DFT results

We ran DD-PBE0 on r2SCAN geometries on one additional Al atom in an amorphous SiOₓ network with x = 1.5 (E_F = E_g/2 above the VBM) (remark: not checked against measurements; the glass is a bond-switching model; no lower charge was tried) and found that its most stable charge state is 0.00 e.

We ran HISS on an O vacancy near the interface of SiO2 on 4H-SiC(1-100) (5.5 Å into the amorphous SiO2 from interface 2, at a site bonded to 2 Si) (remark: one site in one model; the same calculation in HSE06 missed its lab check) and found that its effective correlation energy U (charge +1) is -1.22 eV.